formula & case & functional & remark & initial-state contribution to the O 1s binding energy shift from the average over O atoms in the defect-free film [eV] & defect-induced initial-state shift in the O 1s binding energy of the same atom [eV] \\
\hline
amorphous phase of InGaZnO$_{4}$ (3 K/ps quench) & O atom (bonded to 1 In and 2 Zn; 3.78 Å from the defect) at interstitial H (charge -1; as a hydroxyl; nearest metals Ga at 2.4 Å, In at 2.7 Å, Ga at 2.7 Å, In at 2.9 Å and Ga at 3.2 Å) & r2SCAN & not checked against measurements; a learned potential made the glass; it may ionize in a larger cell; metals trap two of the electrons, and in HSE06 such forms are almost never as stable as charge +1; without the cell's charged background, about 0.2 eV higher per unit of positive charge; with the core hole its sign may differ & -0.58 & -0.31 \\